Crystal  Symmetry  Case  Theory  Remark  Result
bare Ru(0001)  -  reaction RuO4 → RuO3* + O* at a full inhibitor layer of butanal (bound by butanal → C4H7O* + ½ H2; 3.8 per nm²), less one molecule per cell,, 1.57 nm² cell  optB88-vdW//r²SCAN+rVV10  not checked against measurements; the inhibitors move aside, over an unknown barrier  adsorbed-product state energy with respect to the isolated reactants -4.00 eV
initially bare amorphous InGaZnO4, after replacing 3.4 O per nm² by 2 Cl each  -  removal of one surface atom as InCl3(g), 1.16 nm² cell  HSE06//r²SCAN+rVV10  not checked against measurements; a rebuilt layer, which a real surface needn't reach; an upper bound; one patch of a glass that a learned potential made  energy cost of removal at the easiest site found, with any ligands abstracted from the surface 3.10 eV
bare buckled-dimer Si(100)-p(2×2) surface  -  band of the Si-Si stretch of Si bonded to three C and Si (mixed with the motion of the slab's own bonds; one mode per cell) at the reacting site after the step SiMe3Cl → SiMe3* + Cl*, 1.2 nm² cell  rev-vdW-DF2  the product may have lower forms  mean bond length ⟨r⟩ of the stretching bonds 2.358 angstrom
Co on Mo's site in free-standing monolayer 2H-MoSe2  -  -  dielectric-dependent range-separated hybrid r²SCAN  -  charge state with the lowest formation energy at midgap E_F 0.00 e; maximum stable defect charge q_max 1 e; smallest stable q (signed) -2 e
4H-SiC  P63mc  O on C's site next to O on C's site, 4H polytype, charge +1, spin 1/2, on the hexagonal site of C and the hexagonal site of C, about C1 symmetry, nucleus: C with 4 Si at 1.85 to 1.90 Å, 4.93 Å from the atom with the most spin  PBEsol on HSE06 geometries  this charge is never the stable one  isotropic ¹³C hyperfine coupling constant 20.5 MHz; anisotropic ¹³C HFC A_aniso (A∥ = A_iso + 2A_aniso) 0.95 MHz; N↑ − N↓ in the atom's Voronoi cell 0.013 electrons
cubic Y₂O₃  -  substitutional C on the O site  r2SCAN  -  QTAIM charge of the C atom with the defect in the +4 charge state 1.07 e; QTAIM charge of the C atom with the defect in the +3 charge state 0.40 e; QTAIM charge of the C atom with the defect in the +2 charge state -0.18 e; QTAIM charge of the C atom with the defect in the 0 charge state -1.34 e; QTAIM charge of the C atom with the defect in the -1 charge state -1.78 e; QTAIM charge of the C atom with the defect in the -2 charge state -2.17 e
Ge(OMe)4 adsorbed on bare Cu(111)  -  coverage 1.14 per nm², intact  r²SCAN+rVV10  at best metastable, as a reacted form is lower in r2SCAN+rVV10  shortest bond length between an Ge atom of the adsorbate and an Cu atom of the surface 2.35 angstrom; shortest bond length between an O atom of the adsorbate and an Cu atom of the surface 1.99 angstrom; largest Ge-O bond length change upon adsorption 0.298 angstrom; largest C-H bond length change upon adsorption 0.021 angstrom; largest C-O bond length change upon adsorption -0.020 angstrom
gaseous ZnCl2(NHMe2)  -  -  PBE0-D3(BJ)  -  Zn-L bond length (L bound through Cl) 2.131 angstrom; Zn-L bond length (L bound through N) 2.097 angstrom; q(Zn) of the central atom, IAO 1.37 e; QTAIM charge on the central Zn 1.13 e
epitaxial Cu strained to the in-plane lattice of Ti(0001)  -  -  r²SCAN+rVV10  -  misfit strain ε_m of the film, referenced to its own fcc (111) (tensile positive) 16.3 %
ZB Al₀.₆₇Sc₀.₃₃N containing 4.17% zinc and 4.17% titanium (cation basis)  -  stress-free, one quasi-random Al28Sc16Ti2Zn2N48 cell  HSE06 on r²SCAN+rVV10 geometries  not checked against measurements  energy relative to the wurtzite phase 112.1 meV per formula unit
gaseous SnMe2I  -  name: iododimethyltin  CCSD(T)//ωB97X-D3(BJ)  not checked against measurements; probably a little low, as the bonds to iodine come out too short  EA_v 1.74 eV; vertical electron detachment energy of the anion 2.88 eV
non-crystalline In-Zn oxide of metal composition In:Zn = 1:1  -  Zn atom (bonded to 4 O; 3.84 Å from the defect) at an O vacancy holding two H (charge +2; as one H on metal and a hydroxyl; the missing O was bonded to 2 In and 1 Zn; nearest metals Zn at 1.9 Å, In at 2.0 Å, In at 2.3 Å, In at 3.2 Å and In at 3.4 Å)  HSE06 on r²SCAN geometries  such values missed their lab check; a learned potential made the glass  C_Q(⁶⁷Zn) 24.6 MHz
zinc-blende InP  F-43m  La on In's site, neutral  HSE06  from a small supercell, whose images affect the defect strongly  La-P bond length (4 nearest P atoms) 2.79 angstrom; La–P bond-stretching force constant (4 nearest P neighbours) 6.1 eV/Å²
regular Si-O bond near the interface of SiO2 on the polar faces of GaN  -  1.3 Å into the amorphous SiO2 from interface 1, the Ga face, (0001), of GaN against SiO2, total charge 0, reaction: Si-O + H2O → Si-OH + H-O  r²SCAN+rVV10  one path at one site in one model; an end point may not be fully relaxed; not checked against measurements  E_IS relative to neutral site + H₂O(g) -1.71 eV
bare anatase TiO2(101)  -  ordered monolayer of the amine C6H7N (R-NH2 → RNH2*, R = phenyl)  optB88-vdW on rev-vdW-DF2 geometries  not checked against measurements; a small difference, which magnifies errors  energy change per molecule added on taking the packing density from 2.58 to 3.45 per nm² (negative if energy is released) -1.5 eV; energy change per molecule added on taking the packing density from 3.45 to 5.17 per nm² (negative if energy is released) -0.5 eV
hydroxylated α-Al₂O₃ (0001) facet with bridge-bonded OH at a surface concentration of 15.3/nm²  -  Al atom (bonded to Cl, and to O of the surface) of intact adsorbed AlCl, coverage 0.73 per nm²  PBEsol ΔSCF on r²SCAN+rVV10 geometries  its lab check passed, but had no case like this; partly dissociated, with a bond stretched by over 18%  aluminum 2p3/2 core-electron binding energy shift (ΔCEBE) from the same level in the substrate 0.25 eV
fluorinated β-Ga₂O₃(010), θ(F) = 11.6 nm⁻²  -  reaction Ga* + 3 F* + 2 SiH4(g) → Ga vacancy + GaH2F(g) + 2 SiH3F(g) at a top Ga atom (originally bonded to 3 F and 2 O), 1.37 nm² cell  rev-vdW-DF2//r²SCAN+rVV10  r2SCAN+rVV10 missed its lab check on which materials etch; the surface is metastable, as it has a lower form  net reaction energy per atom removed 2.73 eV
a free-standing (001) film of 6 cation layers cut from polar orthorhombic (Pca21) Hf0.5Zr0.5O2  -  polar axis c, Hf and Zr in alternate planes, 1×2 cell, with 2 × (OH⁻ added on the positive face and H⁺ added on the negative face) per 53 Å² cell  LDA on r²SCAN+rVV10 geometries  not checked against measurements; sensitive to the arrangement of H  vacuum level (VL) offset of the +P face with respect to the −P face 0.94 eV
Sb substituting for Ga in free-standing monolayer GaS  -  -  HSE06  not checked against measurements  formation energy of the neutral defect relative to solid Sb and solid Ga 2.92 eV
amorphous HfO₂ with 6.7 OH per 100 Å² of surface  -  reaction O-H* + HfCp(NMe2)3 → O-Hf(C5H5)(NMe2)2* + HNMe2 (HfCp(NMe2)3 = (cyclopentadienyl)tris(dimethylamido)hafnium) at a full inhibitor layer of butyltrihydroxysilane (bound by Si(nBu)(OH)3 + OH* → SiC4H11O3* + H2O; 4.2 per nm²), 1.19 nm² cell, gas at 10 Pa  transition-state theory on ωB97M-V//r²SCAN+rVV10  not checked against measurements; from a constrained structure, not a true saddle; one patch of a glass that a learned potential made; the final products' energy is unknown; the reference layer relaxed to a lower form; with estimated vibrations  log10 of the net rate per site in s⁻¹ at 150 °C, ignoring competing reactions -84.2; log10 of the net rate per site in s⁻¹ at 250 °C, ignoring competing reactions -69.4; log10 of the net rate per site in s⁻¹ at 350 °C, ignoring competing reactions -59.4
CF4 adsorbed on bare bixbyite In2O3(111)  -  coverage 0.56 per nm², intact  r²SCAN+rVV10  -  deformation energy of the surface 0.00 eV; adsorbate contribution to the deformation energy 0.01 eV; interaction energy of the deformed adsorbate and surface -0.38 eV; nonlocal dispersion contribution to the adsorption energy -0.22 eV; ZPE change on adsorption 0.01 eV; maximum harmonic frequency of the adsorbate 1280 cm-1
polar Pca2₁ Hf₀.₅Zr₀.₅O₂ with cation-site fractions of 6.25% La and 6.25% Ta  -  stress-free, one quasi-random Hf14Zr14La2Ta2O64 cell, single domain, axis 1 the long one and 3 along the polarization as counted from fluorite  HSE06  not checked against measurements  C11 321 GPa; C22 394 GPa; C33 382 GPa; C23 131 GPa; C13 96 GPa; C12 127 GPa
C-type Dy₂O₃  -  substitutional C on the O site  DD-RSH-CAM  -  nearest-neighbor C-Dy distance (charge state 0) 2.33 angstrom; C dopant offset from the lattice site at q = 0 0.17 angstrom; nearest-neighbor C-Dy distance (charge state -2) 2.22 angstrom; C dopant offset from the lattice site at q = -2 0.12 angstrom
MoI3 adsorbed on Si-terminated Mo3Si(110)  -  -  optB88-vdW//rev-vdW-DF2  the same calculation in rev-vdW-DF2 missed its lab check on binding energies  harmonic free energy of adsorption at 10 Pa and 200 °C -3.63 eV; harmonic free energy of adsorption at 10 Pa and 300 °C -3.34 eV; harmonic free energy of adsorption at 10 Pa and 400 °C -3.04 eV